DFT results

orthorhombic ScNiSn [#62]
functional: phonons alone in r2SCAN, at 300 K
mean free path of conduction electrons at 300 K with the r2SCAN meta-GGA: 6.4 nm

NaMgVO4 [Cmcm]
functional: r2SCAN+U
remark: without LO-TO splitting
highest phonon wavenumber at q = 0 (without LO–TO splitting): 942 cm⁻¹

Y6CN2 [C2/m], (40-1) surface
functional: r2SCAN
vacuum work function: 3.06 eV

orthorhombic SrTb₂O₄ [#62]
functional: r2SCAN
remark: 4f levels left out
calculated bandgap energy: 4.20 eV

X2-LSO(110) slab [#15]
functional: r2SCAN
surface energy: 1.39 J/m²

Nb6MoRu [R-3m]
functional: r2SCAN+rVV10
mass density: 9.29 g/cm³
energy relative to competing phases: 17 meV atom⁻¹
cohesive energy per atom: 6.78 eV/atom
D(EF): 0.74 per eV per atom

hexagonal Fe₃NiP₂ [#189]
functional: r2SCAN
shear modulus: 98 GPa
tensile modulus: 249 GPa

Sc2Se3 [Fddd]
functional: Boltzmann equation in the hybrid HSE06
off-diagonal fraction κOD/κL at 300 K from phonon Boltzmann transport at the HSE06 level: 6.19 %
lattice thermal conductivity anisotropy ratio κ_max/κ_min at 300 K (BTE, HSE06): 1.10
phonon thermal conductivity κph at 300 K in the direction of poorest heat conduction, calculated with HSE06: 3.82 W m-1 K-1
average phonon linewidth-to-frequency ratio at 300 K from the Boltzmann transport equation with HSE06: 1.44 %
average lattice thermal conductivity at 300 K from the Boltzmann transport equation (HSE06): 4.02 W m-1 K-1